TASK on r2SCAN geometries predicts that 4H-SiC (P63mc) with a substitutional V concentration of 1.3×10²¹/cm³ (2.78% of C lattice sites) (periodic array of neutral dopants, site beside 4 Si (hexagonal), at the undoped r2SCAN lattice, site symmetry m, no spin-orbit coupling) (remark: not checked against measurements; another form is close in energy, and other methods may prefer it) has a theoretical mean energy of the lowest majority-spin impurity band in the gap (above the valence band edge) of 0.35 eV, a theoretical bottom of the lowest majority-spin impurity band in the gap (above the valence band edge) of 0.27 eV, a theoretical top of the lowest majority-spin impurity band in the gap (above the valence band edge) of 0.44 eV, a filling of the lowest majority-spin impurity band in the gap of 100 %, a share on V of the lowest majority-spin impurity band in the gap of 49 % and a share on V's neighbors of the lowest majority-spin impurity band in the gap of 18 %.